First-principles data

Formula  Space group  System  Method  Remark  Result  experimental value
Ba2TiReO6  Fm-3m  -  MACE-MPA-0 (machine-learned potential)  -  mean atomic volume 13.5 A^3/atom  -
LaCu4Ni  Cmmm  -  RPBE  -  D(E) averaged from about 0.2 eV below to about 0.2 eV above E_F 0.542 states/eV per atom  -
hcp Pd  P63/mmc  +1% biaxial strain in the (10-10) plane  rev-vdW-DF2  -  D(E) averaged from about 0.2 eV below to about 0.2 eV above E_F 2.375 states/eV per atom; mean magnitude of the group velocity on the Fermi surface 2.456 10⁵ m/s; ⟨σ_∥⟩ (tension positive) 2.270 GPa  -
YAs3O8  Cm  -  LAK  doubtful: it includes the strain energy of another functional's geometry  ΔE_f -1.71 eV atom⁻¹  -
hexagonal Ge2Sb2Te5  P-3m1  -2.4% biaxial strain in the (0001) plane, other dimensions held  HSE06@PBE  -  calculated bandgap energy 0.36 eV  unstrained Ge2Sb2Te5 (hexagonal, P-3m1): optical gap = 0.5 eV
Ge4S2SeTe  Pm  -  rev-vdW-DF2  -  mean atomic volume 23.5 A^3/atom  -
TiVO4  I-4m2  -3.6% uniaxial strain along [001]  MACE-MPA-0 (machine-learned potential)  -  mean atomic volume 11.5 A^3/atom  -
Sc4InAl2GaN8  P2/m  +2% uniaxial strain along [010]  r²SCAN+rVV10  -  directional harmonic mean hole mass ⟨1/m_h*⟩⁻¹ 0.336 m0  -
In2GaAlP2As2  Cm  -  PBE+D3(BJ)  doubtful: it includes the strain energy of another functional's geometry  configurational energy relative to the ordered Pm structure containing 62% unlike pairs 5.724 meV atom⁻¹  -
Li2ZnVO4  P-6m2  -  WC  doubtful  D(E) averaged from about 0.2 eV below to about 0.2 eV above E_F 0.076 states/eV per atom  -
NiRu  P4/mmm  -  r²SCAN  without LO-TO splitting  maximum zone-center phonon frequency (no LO-TO splitting) 236 1/cm  -
AgAl  P-6m2  -  PBE  -  unit-cell parameter a 2.967 Å; lattice constant c 4.439 Å; D_calc 6.619 g cm⁻³; mean NN distance 2.804 Å  -
NaLiNb2O6  R3  +1.5% biaxial strain in the (11-20) plane  MACE-MPA-0 (machine-learned potential)  -  ΔE vs. the undeformed cell 2.857 meV atom⁻¹; ⟨σ_∥⟩ (tension positive) 2.459 GPa  -
Bi2Sb2S3Te3  Cm  -  MACE-MPA-0+D3(BJ) (machine-learned potential)  -  mean atomic volume 28.8 A^3/atom  -
Fe2RuPd2Ni3  Pmm2  -1.5% biaxial strain in the (010) plane  PW91  -  D(E) averaged from about 0.2 eV below to about 0.2 eV above E_F 0.949 states/eV per atom; DOS spin polarization near E_F -11.80 %; maximum site-projected spin moment 3.065 μ_B  -
Hf2ZrTi2N5  R-3m  +1.5% uniaxial strain along [0001], other dimensions held  MACE-MPA-0 (machine-learned potential)  -  ΔE vs. the undeformed cell 3.120 meV atom⁻¹; uniaxial stress (tension positive) 6.013 GPa  -